Computed values

1. Zr2TaVN4 (P3m1): MACE-MPA-0 (machine-learned potential) arithmetic mean of the Voigt and Reuss shear moduli 136.7 GPa, VRH-averaged elastic modulus E 348.3 GPa, C11 468.2 GPa, C12 154.1 GPa, C13 152.9 GPa, C33 453.8 GPa
2. Ba₂Ga₃Si₃In₂ (C2, no. 5): PET-OMat-S (machine-learned potential) arithmetic mean of the Voigt and Reuss shear moduli 15.61 GPa, VRH-averaged elastic modulus E 41.98 GPa, highest zone-center phonon frequency of the computed cell 238.5 cm-1, enthalpy of mixing ΔH_mix from the I4mm end members BaGa₃In and BaSi₃In 29.36 meV per atom, Poisson's ratio from the Hill-averaged bulk and shear moduli 0.344, aggregate compressional wave velocity VP 3.500 km/s
3. K₃Mg₂BiO₆ (C2/m, no. 12): MACE-MPA-0 (machine-learned potential) arithmetic mean of the Voigt and Reuss shear moduli 44.80 GPa, VRH-averaged elastic modulus E 111.9 GPa, Poisson's ratio from the Hill-averaged bulk and shear moduli 0.249, aggregate compressional wave velocity VP 5.435 km/s, shear sound speed (polycrystalline) 3.142 km/s, θD from the mean sound velocity 427.2 K
4. Ba2SrB2O6 (R-3m): PET-OMAD-S (machine-learned potential) arithmetic mean of the Voigt and Reuss shear moduli 34.38 GPa, VRH-averaged elastic modulus E 90.26 GPa, C11 165.6 GPa, C12 86.13 GPa, C13 40.82 GPa, C33 99.48 GPa
5. Cu₃ScAl₂O₆ (C2/m, no. 12): PBEsol arithmetic mean of the Voigt and Reuss shear moduli 67.18 GPa, VRH-averaged elastic modulus E 177.8 GPa, highest zone-center phonon frequency of the computed cell 733.3 cm-1, enthalpy of mixing ΔH_mix from the R-3m end members CuAlO₂ and CuScO₂ 31.96 meV per atom, Poisson's ratio from the Hill-averaged bulk and shear moduli 0.323, aggregate compressional wave velocity VP 7.210 km/s
6. Cs₂SrFeO₆ (Fm-3m, no. 225): PET-OMat-S (machine-learned potential) (remark: not the ground state) arithmetic mean of the Voigt and Reuss shear moduli 28.06 GPa, VRH-averaged elastic modulus E 72.69 GPa, C11 102.4 GPa, C12 37.46 GPa, C44 25.46 GPa, Poisson's ratio from the Hill-averaged bulk and shear moduli 0.295
7. KNa2LaI6 (R3): PET-MAD-S 1.6 (machine-learned potential) arithmetic mean of the Voigt and Reuss shear moduli 4.76 GPa, VRH-averaged elastic modulus E 12.71 GPa, C11 18.20 GPa, C12 10.96 GPa, C13 9.45 GPa, C33 19.27 GPa
8. Ga₄AlSb₂As₃ (R3m, no. 160): PET-OMat-S (machine-learned potential) arithmetic mean of the Voigt and Reuss shear moduli 31.73 GPa, VRH-averaged elastic modulus E 79.21 GPa, C11 97.47 GPa, C12 30.88 GPa, C13 26.68 GPa, C33 108.5 GPa